Calculated properties

## Ca1 Mg3 Se4 in Cm, no. 8, at a pressure of 3 GPa
GGA-PBEsol results
volume: 24.5 Å³ per atom

## Cd2YAsO6 in R3
MACE-MPA-0 (machine-learned potential) results
volume: 12.7 Å³ per atom

## Cd1 Ir4 Si2 Sr4 Tl1 in I4mm, no. 107
r2SCAN+SOC results
volume: 24.3 Å³ per atom

## Ga1 Hf2 N1 in P63/mmc, no. 194, ε_[1-100] = +0.5%, uniaxial
HSE results
volume: 15.5 Å³ per atom

## Mg1 Pb1 Se6 Sn4 in P2/m, no. 10
LDA results
volume: 25.2 Å³ per atom

## Au1 In1 Ni1 in F-43m, no. 216
WC results
volume: 17.8 Å³ per atom

## F6 Sr1 V1 in R-3m, no. 166
HSE results
volume: 13.0 Å³ per atom

## H1 O2 Pb1 V1 in P4/mmm, no. 123
BLYP results
remark: not the ground state
volume: 12.5 Å³ per atom